clean Si(001)-(2×1) surface, gain peak (mostly the antisymmetric C-H stretch of CH3 bonded to Si) in the infrared difference spectrum (after less before, reacting groups only, field normal to the surface, 20 cm-1 line width) of the step SiH3CH3(g) → SiH2CH3* + H* (at the two atoms of one dimer (bare Si and bare Si)), 2.4 nm² cell / r2SCAN+rVV10 (remark: not checked against measurements; the product may have lower forms) / integrated absorption intensity A gained per cell, as for one IR line of equal height 2.9 km/mol
Ge(110) covered by 1 ML H (one per top Ge atom), etch step (*Ge)(*GeH)2GeBr + Br2(g) → (*GeH)2GeBr2 + *GeBr (Br2 breaking the Ge-Ge back bond), 1.36 nm² cell / rev-vdW-DF2//r2SCAN+rVV10 (remark: not checked against measurements) / reactant adsorption energy before reaction (negative means binding) -0.41 eV / reaction energy ΔEr from the isolated reactants to the product -1.32 eV
m-ZrO2, C-Al pair (C_O–Al_Zr), charge 0, spin 1/2, on the O site with 3 Zr at a mean 2.09 Å, about C1 symmetry, nucleus: O with 3 Zr at 2.10 to 2.19 Å, 2.76 Å from the atom with the most spin / r2SCAN on HSE06 geometries (remark: this charge is never the stable one) / nuclear quadrupole coupling constant of ¹⁷O 0.50 MHz / ∫(ρ↑ − ρ↓) dV over the atom's Voronoi cell 0.037 electrons
α-cristobalite SiO2(101) with 4.9 single silanols per nm², loss peak (mostly the O-H stretch of weakly hydrogen-bonded OH bonded to Si; the higher in wavenumber of 2 such) in the infrared difference spectrum (after less before, reacting groups only, field normal to the surface, 20 cm-1 line width) of the step O-H* + SiMe3(OMe) → O-SiMe2(OMe)* + CH4, 1.6 nm² cell / r2SCAN+rVV10 (remark: such values missed their lab check in r2SCAN+rVV10; the product may have lower forms) / vibrational frequency in the harmonic approximation 3772 cm^-1
gas-phase formation of AlBrF2 and BBr2F from AlF3 and BBr3 via ligand exchange / ωB97X-D3(BJ) / entropy of the singlet transition state for step 2 of 2 relative to the separated reactants at 298 K and 1 bar -161.1 J/(mol K) / change in zero-point energy from the free reactants to the transition state of step 2 of 2 on the singlet surface 2.3 kJ mol⁻¹
one He atom on free-standing monolayer H-phase MoSe2 with a single Se → O substitution in the upper Se layer / HSE06-D3(BJ) on r2SCAN+rVV10 geometries (remark: r2SCAN+rVV10 missed its lab check on the few such cases measured; partly strain, at r2SCAN+rVV10's lattice constant) / potential energy at the permeation saddle point relative to infinite gas–sheet separation 4.73 eV / energy barrier for transmission through the membrane from the physisorbed state on the upper side 4.76 eV
cubic diamond (C), H-Al pair (H_i–Al_C), net spin 0 μB at charge 0 and 1 μB at charge -1 / HSE06 (remark: the pair isn't bound at some charges; from an extrapolated curve; such values missed their lab check) / lattice relaxation energy in charge state -1, starting from the relaxed structure of charge state 0 2.71 eV
Ga-Zn-O in the amorphous phase (Ga:Zn at. ratio 1:1), Ga atom (bonded to 4 O; 3.98 Å from the defect) at an O vacancy holding two H (charge +2; as one H on metal and a hydroxyl; the missing O was bonded to 1 Ga and 2 Zn; nearest metals Ga at 1.7 Å, Zn at 2.1 Å, Zn at 2.1 Å, Zn at 2.9 Å and Zn at 3.8 Å) / r2SCAN (remark: not checked against measurements; a learned potential made the glass; without the cell's charged background, about 0.2 eV higher per unit of positive charge; with the core hole its sign may differ) / initial-state gallium 1s core-electron binding energy minus its mean value in the film without defects -0.26 eV / initial-state Ga 1s core-level shift (CLS) from the same atom's binding energy in the pristine structure 0.05 eV